Calculated properties

| Compound | Space group | System | Functional | Remark | Maximum zone-center phonon frequency (no LO-TO splitting) [cm-1] |
|---|---|---|---|---|---|
| TiN | - | biaxially strained by +1.5% in the (001) plane, cell otherwise fixed | AM05 | without LO-TO splitting | 531 |
| AlB2-type ScB2 | P6/mmm, #191 | +2% strain applied along the [11-20] axis | PBE | without LO-TO splitting | 751 |